When a neutral titanium-on-niobium antisite defect in monoclinic HfNb₂Ti₃C₆ in #12 (36-atom supercell) is calculated with DFT (LDA), the density of states within about 0.4 eV of the Fermi energy is 0.263 states/eV per atom.